Computed values

We ran rev-vdW-DF2 on a sheet of W2MoS4Se2 (Cm) (1 layer) (remark: doubtful) and found that its EA is 4.04 eV.
When monoclinic GaAlO3 (Cm, #8) is calculated with PBEsol, the enthalpy of formation is -2.53 eV atom⁻¹.
When Ga replacing Si (10-fold site) in orthorhombic Ta5Si3 (Fmmm, #69) (1 in 12) is calculated with PBEsol, the cell parameter a is 9.211 Å, the unit-cell parameter b is 9.219 Å, the lattice parameter c is 11.82 Å, the average bond length at the dopant site (10 nearest neighbors) is 2.779 Å and the ΔV/V (per-atom volumes) is 0.427 %.
When a neutral Te vacancy (next to 3 Ge and 3 Y) in trigonal YGe2InTe5 (P3m1, #156) (36-atom cell, from the pure elements) is calculated with vdW-DF-cx (remark: doubtful: it includes the strain energy of another functional's geometry), the formation energy is 2.76 eV.
When monoclinic Rh3Ni2 (C2/m, #12) is calculated with MACE-MPA-0 (machine-learned potential) (remark: without LO-TO splitting), the top zone-centre optical mode is 211 cm⁻¹.
We ran PBEsol on a freestanding sheet of monoclinic W2MoS3Se3 (Cm, #8) (2 layers) (remark: doubtful) and found that its ionization potential (IP) is 5.32 eV.
We ran rev-vdW-DF2 on hexagonal TaMoS2Se2 (P-6m2, #187) (remark: doubtful) and found that its electronic DOS in a window of about ±0.4 eV centered on the Fermi energy is 0.396 states/eV per atom.
We ran HSEsol on the cubic NaAgO (110) surface (F-43m, #216) (6.0 Å film) and found that its computed energy gap is 1.38 eV.